Computed values

* Ru2Al3 (space group I4/mmm), Ta migration by the vacancy mechanism, starting from Ta on Ru's site and a vacancy of Ru, whose lowest pair has Ta moved to Al's site: RPBE on r2SCAN geometries (remark: not checked against measurements; the host rearranges differently round the pair and the lone vacancy) solute–vacancy binding energy (positive = attractive) 0.22 eV